Calculated properties

Task: estimate the hybrid DFT (HSE06) result for Hf1 N4 V1 Zr2 (space group Cm) (uniaxial strain ε = +1.5% along [100]).
Answer: theoretical band gap 0.00 eV